Simulation summary

| crystal | symmetry | system | functional | remark | result | measured |
|---|---|---|---|---|---|---|
| ytterbium ferrite orthoferrite | - | - | HSE06 | - | magnetic moment 1.20 μ_B/atom | saturation moment per atom 0.009 μB (orthoferrite, in a saturating field, weak ferromagnetic moment of canted antiferromagnet) |
| FeCo2Rh | I-4m2 | on the lattice of FeIr2Rh | HISS | - | density of electronic states g(E) within roughly 0.2 eV on either side of the Fermi level 0.380 states/eV per atom; spin polarization around the Fermi energy -45.33 %; largest local spin magnetic moment μ<sub>spin</sub> 3.587 Bohr magnetons | - |
| BaSr3O4 | Cmmm | - | HSE06 | - | computed band gap 4.19 eV | - |
| Al<sub>4</sub>GaN<sub>5</sub> | I-4, tetragonal | +2% axial strain in the [110] direction | PET-OMat-S (machine-learned potential) | - | elastic strain energy 3.542 meV per atom; σ<sub>uniaxial</sub> (tensile > 0) 5.199 GPa | - |
| Al<sub>2</sub>TaTi<sub>3</sub>N<sub>2</sub> | P-6m2, hexagonal | - | PET-OMat-S (machine-learned potential) | - | average volume per atom 13.5 Å³/atom | - |
| NpSi<sub>3</sub> | P4/mmm, tetragonal | - | PBEsol | - | density of electronic states g(E) within roughly 0.4 eV on either side of the Fermi level 1.141 states/eV per atom; Voigt–Reuss–Hill shear modulus 100.7 GPa; aggregate Young's modulus Y (VRH) 238.3 GPa; C<sub>11</sub> 221.5 GPa; C<sub>12</sub> 88.87 GPa; C<sub>13</sub> 62.21 GPa | - |
| tetragonal copper nitroprusside (CuFeC<sub>5</sub>N<sub>6</sub>O) | - | (110) plane strained biaxially by +1.6%, remaining dimensions unchanged | MACE-MPA-0 (machine-learned potential) | - | elastic strain energy 2.109 meV per atom; mean in-plane normal stress in the tension-positive convention 0.992 GPa | - |
| GaTlF<sub>6</sub> | R-3, rhombohedral | (0001) plane strained biaxially by +3% | optB88-vdW | doubtful | m<sub>h</sub>* (harmonic average over directions) 3.464 m₀ | - |
| Zn<sub>2</sub>MgO<sub>3</sub> | I-4m2, tetragonal | - | r2SCAN | - | E<sub>f</sub> -2.07 eV atom⁻¹ | - |
| CsCl-type magnesium oxide | - | 12 GPa | DD-RSH-CAM | - | computed band gap 6.59 eV | MgO (rock-salt, Fm-3m) at ambient pressure: band gap 7.8 eV (approximate) |
| AgC5N6H3 | P21/c | +2.4% uniaxial strain along [001] | DD-r2SCANH | - | computed band gap 4.10 eV | - |
| InGeS3 | C2/m | at 0.5 GPa | SOGGA | - | electron effective mass m* 0.29 m₀ | - |